Within HSE06, a nickel interstitial defect (Ni(i)) in zinc-blende GaP (space group F-43m) is found to have a distance from the Ni atom to its nearest neighbour, P (charge +1) of 2.25 Å. A nickel interstitial defect (Ni(i)) in zinc-blende InP (space group F-43m) was studied in HSE06, where its distance from the Ni atom to its nearest neighbour, P (charge +1) equals 2.33 Å and its distance from the Ni atom to its nearest neighbour, P (charge 0) equals 2.31 Å.